- tetragonal Rb2VF2Br4 (I4/mmm): HSE03 calculated band gap 2.20 eV